Calculations on the band of the symmetric Si-O stretch of O bonded to Ga and Si (mixed with the Ga-O stretch of O bonded to Ga and Si; one mode per cell) at the reacting site after the step O-H* + O-SiH2(NHtBu)* → (O)2SiH2* + tBuNH2 (earlier: SiH2(NHtBu)2 binds at O-H and loses NHtBu as tBuNH2) on amorphous InGaZnO₄ slab bearing 6.9 OH per square nanometer of surface (cell area 1.2 nm²) with rev-vdW-DF2 (remark: such values missed their lab check in r2SCAN+rVV10; one small patch, and a learned potential made the glass; the product may have lower forms) yield an ω_harm of 917 cm⁻¹.
Calculations on rock salt ZnO with S on 4.17% of the anion sites (no external stress, supercell composition Zn₄₈O₄₆S₂) with HSE06 on r2SCAN+rVV10 geometries (remark: not checked against measurements) yield a VBM relative to wurtzite, aligned at the anions of 0.11 eV and a conduction-band offset relative to the wurtzite phase, aligned at the anions of 0.21 eV.
With ωB97M-V/C-PCM//B3LYP-D4, we obtain for the cleavage of the Si–O bond by aqueous H₂F₃⁻ in the Si(OSiH₃)₃-OSiH₃ cluster model of SiO₂ (plus 3 explicit H2O, etchant conc. 1 M, proceeding associatively) (remark: this method missed its lab check) a relative free energy of the product complex (PC) at 25 °C, with the sum of the isolated reactants set to zero of 46.3 kJ mol⁻¹.
With PBE0-D3(BJ), we obtain for the gas-phase reaction ZrCl3(OtBu) → ZrCl3(OH) + Me2C=CH2 (remark: not checked against measurements) a STS − S_reactants at 298 K and 1 bar, single step of 17 J/(mol K).
Calculations on Pt at the Al position in AlOs in Pm-3m with optB86b-vdW on r2SCAN geometries (remark: not checked against measurements) yield a defect formation energy of dissolved Pt, chemical potentials fixed by bulk Pt and bulk Al of 1.71 eV.
With RPBE//rev-vdW-DF2, we obtain for the dissociation of adsorbed IrCl₃ into adsorbed IrCl₂ and adsorbed Cl on the Si-terminated (011) surface of IrSi (b < a < c setting) precovered with 19.1 Ir per nm² (surface cell area 1.57 nm²) (remark: the surface itself rearranges; an adsorbed state may be short-lived; it may split as it lands) an ETS − EIS, with the adsorbed reactant as initial state of 0.19 eV.
With RPBE//rev-vdW-DF2, we obtain for *CH₂N → *HCN + *H on the Co/Si-terminated CoSi₂(110) facet (remark: not checked against measurements) an energy of reaction with all species adsorbed separately of 0.56 eV.
Calculations on the reaction Sn(CH3COO)3* + F* → Sn vacancy + SnF(CH3COO)3(g) at a top Sn atom (originally bonded to 6 F) on SnF4(001) (1.65 nm² cell) with RPBE//r2SCAN+rVV10 (remark: not checked against measurements) yield a desorption energy (E_des) of the etch product of 0.67 eV.
With r2SCAN+rVV10, we obtain for aniline adsorbed on β-Si3N4(0001) with 6.0 Si-H and 6.0 NH per nm² (adsorbed as the whole molecule, 0.67 per square nanometre) (remark: not checked against measurements) an energy of adsorption, negative when adsorption is favorable of -0.63 eV.
With DFT (LDA), we obtain for a WS₂ 6-layer with stacking sequence AbA/BcB/CaC/BcB/CaC/BcB (stacking written from the bottom layer up, anion sites capitalized) (remark: not checked against measurements) an in-plane lattice parameter a constrained to the monolayer value of 3.131 Å, a ΔV (top vacuum − bottom vacuum) of -79.1 mV and a vertical electric polarisation P_2D (upwards taken as positive) of -0.700 pC/m.
With PBEsol on rescaled r2SCAN geometries, we obtain for the Al-P pair (Al on Mo's site and P on Mo's site) in Mo in Im-3m (108-site supercell, 4.47 Å apart, on lattice sites 4.46 Å apart, sharing 2 host neighbours) (remark: the same calculation in r2SCAN missed its lab check on indium's pairs in Cu and Ag; may not be converged with the k-mesh) an E_bind (> 0 attractive, < 0 repulsive) of 0.000 eV.
Calculations on a pair made of a P monovacancy and an interstitial H atom in 3C-GaP (charge -1, spin 1/2, about Cs symmetry, nucleus: P with 4 Ga at 2.35 to 2.42 Å, 5.78 Å from the atom with the most spin, mean of 2 alike) with hybrid DFT (HSE06) (remark: the isotropic part lacks core polarization) yield a smallest-magnitude principal value of the ³¹P hyperfine tensor of 65.7 MHz, a middle principal phosphorus-31 HFC value by magnitude of 66.6 MHz and a strongest principal phosphorus-31 hyperfine coupling of 94.1 MHz.
With BEEF-vdW on rev-vdW-DF2 geometries, we obtain for an ordered monolayer of the phosphonic acid C8H19O3P (R-PO(OH)2 → RPO3* + H2, R = octyl) on uncoated NiAl(110) substrate (remark: this kind of calculation missed its lab check; at one density or more, the molecules pull a cation off the surface, and may etch it) a grafting density that minimizes the energy per molecule (candidates 3.46 and 4.33) of 3.46 molecules/nm².
Calculations on a lone Co adatom at a square-microfaceted A step on Rh(111) with r2SCAN+rVV10 (remark: this method missed its lab check on barriers; the slab's magnetism may be an artefact) yield a terrace hopping barrier, upper terrace of 0.138 eV, a barrier to adatom hopping along the ascending step edge, on the lower terrace side of 0.570 eV, a step-descent barrier by hopping, from the upper step edge of 0.462 eV, an Ehrlich–Schwoebel barrier for hopping (step-descent saddle energy minus terrace saddle energy) of 0.475 eV, an energy barrier for an adatom at the upper step edge to descend by exchange with a step-edge atom of 0.408 eV and an EES (exchange), descent saddle relative to terrace saddle of 0.421 eV.
With rev-vdW-DF2, we obtain for the NiCl–Cl bond-breaking step NiCl₂* → NiCl* + Cl* on Ni-terminated δ-Ni₂Si(100) (b < a < c) with 9.6 O nm⁻² preadsorbed (surface cell area 1.05 nm²) (remark: this method missed its lab check on clean surfaces' barriers; the layer has a lower arrangement that the search missed; the barrier may be too high, as the path starts above the reactants' lowest state; the surface itself rearranges; the layer rearranges into a higher form than its reference, and a lower one may exist; may include a further rebuilding of the surface; the saddle is mainly another motion than the bond's breaking) an apparent activation barrier, referenced to the gas-phase reactant of -3.00 eV and a transition-state destabilisation relative to the clean surface, both energies referenced to the gas (positive = less stable) of 0.67 eV.
Calculations on tetragonal (P42/nmc) HfO2 with Sn on 6.25% of the cation sites (clamped to the polar phase's (001) plane at -2% biaxial strain, in its own lowest orientation, one quasi-random Hf30Sn2O64 cell) with DFT (PBEsol) (remark: the same calculation in r2SCAN+rVV10 missed its lab check; the tetragonal cell is distorted, and is tetragonal only on average) yield a ΔE relative to the polar Pca2_1 film of 55.5 meV per formula unit.
With PBE0-D3(BJ)//ωB97X-D3(BJ), we obtain for gaseous Cu(nacnac)(SMe2) (name: (dimethyl sulfide)(N,N'-dimethyl-2,4-pentanediiminato)copper) (remark: not checked against measurements; the ion is at best metastable) a vertical detachment energy (VDE) of the anion as a loosely bound fragment complex of 0.38 eV.
With hybrid DFT (HSE06), we obtain for O_i near the a-HfO₂/a-In₂O₃ interface (1.7 Å into the amorphous HfO2 from interface 2, bonded to 2 In + 1 O at charge +2, bonded to 2 Hf + 1 In at charge -2) (remark: one site in one model; a metastable level; includes a wider rearrangement of the stack; the defect moves or rebonds away from this site; not converged with the cell's size; this method missed its lab check; includes rebonding) a vertical CTL (-1 → -2) referenced to the VBM of a-In₂O₃ of 2.99 eV, a reorganization energy in the final charge state, q = -1 → -2 of 1.85 eV and a configuration coordinate displacement ΔQ for the -1/-2 transition of 12.8 amu^½ Å.
With hybrid DFT (HSE06), we obtain for a pair made of Te at the As position and a Ga monovacancy in zinc blende AsGa (charge 0, spin 1, about C3v symmetry, nucleus: As with 4 Ga at 2.45 to 2.47 Å, 4.11 Å from the atom with the most spin, mean of 3 alike) (remark: the ground state is unsure; probably depends on the cell's size; the isotropic part lacks core polarization; in a test radical the isotropic part was over 25% off the all-electron value) a ⁷⁵As hyperfine principal component A1 (ordered by increasing magnitude) of -1.97 MHz, a ⁷⁵As hyperfine principal component A2 (ordered by magnitude) of -2.29 MHz and a ⁷⁵As hyperfine principal component Azz (largest in magnitude) of 16.5 MHz.
Calculations on the gas-phase ligand-exchange reaction TaF₅ + SiCl(CH₃)₃ → TaClF₄ + SiF(CH₃)₃ with transition-state theory with Eckart tunneling on r2SCAN-D4//ωB97X-D3(BJ) (remark: not checked against measurements) yield a log10 k_HPL at 100 °C (k in cm³/molecule/s) of -19.4, a log10 k_HPL at 200 °C (k in cm³/molecule/s) of -18.4, a log10 k_HPL at 300 °C (k in cm³/molecule/s) of -17.8 and a log10 k_HPL at 400 °C (k in cm³/molecule/s) of -17.3.
Calculations on the monoclinic β polymorph of Ga₂O₃ (C2/m) with Ga-site Re doping (site fraction 8.33%, dopant density 3.2×10²¹/cm³) (neutral dopant in a periodic supercell, site coordinated by 6 O, undoped r2SCAN lattice parameters, without SOC) with DFT (r2SCAN) (remark: not checked against measurements; dopant states pin the Fermi level, so the carrier count is an estimate) yield a band centre of the lowest spin-minority Re d band within the conduction band, measured from the valence band maximum of 3.77 eV, a bottom edge of the lowest Re d level (minority spin) in the CB relative to the VBM of 3.43 eV, a top of the lowest minority-spin Re d level in the conduction band above the valence band edge of 3.89 eV, an occupation of the lowest minority-spin Re d level in the conduction band of 88 % and a Re character of the lowest minority spin Re d-derived conduction-band level of 81 %.
With PW6B95-D3(BJ)//ωB97X-D3(BJ), we obtain for the gas-phase abstraction Ru(chd)(CO)3 + O → Ru(cyclo[CH2CHCHCHCHCH])(CO)3 + OH (chd: 1,3-cyclohexadiene) (remark: the same calculation in ωB97M-V missed its lab check on transition metals' reaction enthalpies) a H(products) − H(reactants) at 298 K of -71.1 kJ mol⁻¹.
Calculations on an O atom (bonded to 3 Zn at 1.81 to 1.94 Å) in a-In–Ga–Zn–O with cation ratio In:Ga:Zn = 2:1:3 (pristine, quenched model 5) with HSE06 on r2SCAN geometries (remark: such values missed their lab check; a learned potential made the glass) yield an oxygen-17 quadrupolar coupling C_Q of 4.98 MHz.
Calculations on an O atom (bonded to 3 In at 2.06 to 2.14 Å) (the higher in coupling of 2 such) in amorphous In2O3 (defect-free, quenched sample 6) with HSE06 on r2SCAN geometries (remark: such values missed their lab check; a learned potential made the glass) yield an oxygen-17 quadrupolar coupling C_Q of 5.48 MHz.
With DFT (r2SCAN), we obtain for silver interstitial in amorphous Si₂N₂O (midgap Fermi level) (remark: not checked against measurements; a learned potential made the glass; the guest binds to a flaw of the glass in some cells) a thermodynamically stable charge state of 1 e.
With transition-state theory on r2SCAN+rVV10, we obtain for a single S atom on suspended monolayer h-BN with a tetravacancy formed by removing one N and its three nearest neighbours, its 6 edge atoms substituted by O (remark: not checked against measurements; a lower path may be missing; the atom probably desorbs more easily than it passes; rough, by a factor of ten or more; no tunnelling) a log10 k (k in s⁻¹) for crossing the sheet's penetration barrier at 25 °C, starting from the landing site of -4.1, a log10 k₀ (s⁻¹) for barrier crossing through the sheet from the landing site at 25 °C of 10.9, a log10 k (k in s⁻¹) for crossing the sheet's penetration barrier at 400 °C, starting from the landing site of 4.3 and a log10 k₀ (s⁻¹) for barrier crossing through the sheet from the landing site at 400 °C of 11.0.
Calculations on a pair made of Ba at the Hf position and Ta at the Hf position in m-HfO₂ (total spin moment of 0 μB in the -1 charge state and 1 μB in the -2 charge state) with HSE06 + one-dimensional multiphonon theory (remark: such values missed their lab check badly, and real capture can be far faster) yield a direct NMP electron capture cross section, 300 K, charge state -1 of 2.5e-16 cm², a direct NMP electron capture cross section, 150 K, charge state -1 of 7.1e-17 cm², a direct NMP electron capture cross section, 450 K, charge state -1 of 4.1e-16 cm², a direct multiphonon rate coefficient for electron capture at T = 300 K into the defect with initial charge q = -1 of 2.4e-09 cm³/s and an Ea of the electron capture cross section around 300 K, defect initially in charge state -1 of 0.04 eV.
With r2SCAN on r2SCAN+rVV10 geometries, we obtain for a surface W atom (bonded to O and 10 W, and to 2 O of the adsorbate; 1.1 Å below the adsorbate-free surface's top heavy atom) beside reacted RuO4 (split into O2Ru (on W) and 2 × O (on W)) on 0.5 ML O(3-fold hollow)/W(110)-(2×1) (at a coverage of 0.88/nm²) (remark: other products may be lower) a ground-state Bader charge of W of 1.00 e and a final-state partial charge on W from Bader analysis, including the charge of the core hole of 0.45 e.
With PBEsol on HSE06 geometries, we obtain for S on C's site next to vanadium (V, which isn't a vacancy) on Si's site in 4H-SiC in P63mc (4H polytype, charge 0, spin 3/2, on the quasi-cubic site of C and the quasi-cubic site of Si, about Cs symmetry, nucleus: Si with 4 C at 1.82 to 1.91 Å, 3.14 Å from the atom with the most spin, mean of 2 alike) (remark: the isotropic part lacks core polarization) a ²⁹Si isotropic hyperfine coupling constant of -27.2 MHz and a ²⁹Si anisotropic hyperfine parameter b (with A∥ = a + 2b) of -0.55 MHz.
With rev-vdW-DF2, we obtain for the band of the Si-O stretch of O bonded to Hf and Si (mixed with the Hf-O stretch of O bonded to Hf and Si; one mode per cell) at the reacting site after the step O-HfBr3* + H2S → O-HfBr2(SH)* + HBr (earlier: HfBr4 binds at O-H and loses Br as HBr) on OH-terminated α-cristobalite SiO₂(101) with 4.9 single Si-OH groups per nm² (cell area 1.6 nm²) (remark: not checked against measurements; the product may have lower forms) an infrared intensity per cell for polarization perpendicular to the surface of 310 km/mol.
Calculations on BCl₃/RuO₂(110), clean surface (adsorbed as the whole molecule, 0.85 per square nanometre) with r2SCAN+rVV10 (remark: the slab's magnetism is unchecked; the slab's magnetism is probably much exaggerated; at best metastable, as a reacted form is lower in r2SCAN+rVV10) yield a shortest bond length between an Cl atom of the adsorbate and an Ru atom of the surface of 2.42 Å, a shortest bond length between an B atom of the adsorbate and an O atom of the surface of 1.48 Å and a maximum change in B–Cl bond length upon adsorption of 0.189 Å.
With harmonic transition-state theory on optB88-vdW//rev-vdW-DF2, we obtain for SiH₃Cl* dissociation to SiH₃* + Cl* over Si-precovered, Si-terminated tetragonal WSi₂(112) (14.5 adatoms/nm²) (surface cell area 1.24 nm²) (remark: the same calculation in rev-vdW-DF2 missed its lab check on clean surfaces' barriers; the search may have missed a lower arrangement of the layer) a log10 of the reactive uptake coefficient per gas-surface collision at T = 300 °C of -2.9.